CuAl3As2Te2 (P-4m2, tetragonal) was studied in DFT-PBEsol, where its lowest zone-centre optic mode frequency (negative when imaginary) equals 48.17 1/cm.

LaIrRhPt3 (Imma, orthorhombic) was studied in SevenNet-l3i5 (machine-learned potential), where its lowest zone-centre optic mode frequency (negative when imaginary) equals 36.58 1/cm.

CuAu-ordered Ga2PAs was studied in DFT-PBEsol, where its lowest zone-centre optic mode frequency (negative when imaginary) equals 85.30 1/cm.

FeAlGe (I4mm, tetragonal) was studied in DFT-PBEsol, where its lowest zone-centre optic mode frequency (negative when imaginary) equals 202.4 1/cm.

HfSn4Se10 (P-3m1) was studied in SevenNet-0+D3(BJ) (machine-learned potential) (remark: doubtful: it relaxed to a cell whose proportions differ from the given one's by over 8%), where its lowest zone-centre optic mode frequency (negative when imaginary) equals 11.93 1/cm.

Within r2SCAN+D3(BJ), MnIrO4 (P21, monoclinic) (remark: doubtful) is found to have a lowest zone-centre optic mode frequency (negative when imaginary) of 29.85 1/cm.

Ca6In2O (Fm-3m, cubic) was studied in SevenNet-0 (machine-learned potential), where its lowest zone-centre optic mode frequency (negative when imaginary) equals 44.90 1/cm.

Within SevenNet-0 (machine-learned potential), Nb2Co8NiAl (P3m1, trigonal) is found to have a lowest zone-centre optic mode frequency (negative when imaginary) of -49.24 1/cm.

Pt12In2AlGa (I4/mmm, tetragonal) was studied in SevenNet-l3i5 (machine-learned potential), where its lowest zone-centre optic mode frequency (negative when imaginary) equals 29.58 1/cm.

BaSrHg2Sb2 (P-3m1, trigonal) was studied in PET-MAD-S 1.6 (machine-learned potential), where its lowest zone-centre optic mode frequency (negative when imaginary) equals 28.05 1/cm.

Within hybrid DFT (HSE06), LaHgGa (P63/mmc, hexagonal) is found to have a lowest zone-centre optic mode frequency (negative when imaginary) of -148.3 1/cm.

Ti4CrS4 (I4/m) was studied in MACE-MPA-0 (machine-learned potential), where its lowest zone-centre optic mode frequency (negative when imaginary) equals 109.0 1/cm.

Cs2LiCrH6 (P-3m1) was studied in MACE-MPA-0 (machine-learned potential), where its lowest zone-centre optic mode frequency (negative when imaginary) equals 48.03 1/cm.

Within DFT (r2SCAN), Pt4In3Tl (Fmmm, orthorhombic) is found to have a lowest zone-centre optic mode frequency (negative when imaginary) of 23.40 1/cm.

Within SevenNet-l3i5 (machine-learned potential), Nb3AlN2 (P63/mmc, hexagonal) is found to have a lowest zone-centre optic mode frequency (negative when imaginary) of 49.76 1/cm.

Within hybrid DFT (HSE06), Ba2Pd6GeAs (R-3m) is found to have a lowest zone-centre optic mode frequency (negative when imaginary) of 51.36 1/cm.